Calculated properties

Q: What does r²SCAN give for substitutional W on the Si sublattice at the Σ9 (221)[1-10] symmetric tilt boundary in fluorite CoSi2 (segregant areal density 0.79 nm^-2)?
A: The minimum W–Si separation is 2.45 Å, the minimum W–Co separation is 2.64 Å, the Bader charge qB of the W impurity is 0.48 e and the dilation normal to the GB plane relative to the clean GB is -0.04 Å.